r2SCAN meta-GGA gives Ir-193 Mossbauer data on Mg₂Ir₅Si₃ (Cmc2₁) a ⟨δ⟩ relative to Ir metal of -0.32 mm/s.